First-principles data

Q: What does PBE give for a 2D sheet of ordered As₂Se₁.₅S₁.₅ (uniaxial ε = +4% along the shortest lattice translation)?
A: The effective mass of electrons is 0.94 m_0.

Q: What does SCAN give for BaAl₂ZrO₆ (R32)?
A: The effective mass of electrons is 1.59 m_0.